* cubic Hf6Pt7Al16 (space group Fm-3m, #225): r2SCAN V_zz at the Hf nucleus 9.97 ×10²¹ V/m², Hf NQCC (absolute value) 812 MHz, highest nuclear quadrupole resonance frequency of hafnium 174 MHz
* orthorhombic FeNiB (space group Pnma, #62): r2SCAN + SOC magnetocrystalline anisotropy constant 0.27 MJ/m³, MCA energy 0.046 meV per magnetic atom, magnetocrystalline anisotropy field μ₀H_A 0.56 T, magnetic hardness parameter √(K/(μ₀M_s²)) 0.48, upper bound on (BH)_max 290 kJ/m³
* Ag2SnF6 (space group P42/mnm): r2SCAN + SOC (remark: The undoped crystal's own electrons and holes change the coefficient by 10 μV/K or more up to 10¹⁸ per cm³ at 900 K, and the second set's often at heavier doping and lower temperature too. Those values hang on the gap, and on giving electrons and holes the same relaxation time. r2SCAN usually makes a gap too narrow. HSE06 gives these bands a gap of 3.17 eV; The holes are so heavy that they may hop rather than move in bands, which the calculation assumes) undoped conductivity σ along lattice vector a divided by scattering time τ at 900 K 0.00070 ×10¹⁸ per Ω m s, σ_cc/τ at zero doping and T = 900 K 0.00069 ×10¹⁸ per Ω m s
* orthorhombic Ba2OSe (space group Pmn2_1, #31), native O interstitial: r2SCAN+rVV10 with HSE06 band edges (remark: further charges may be stable) zero-phonon line for electron capture in charge state -1 1.42 eV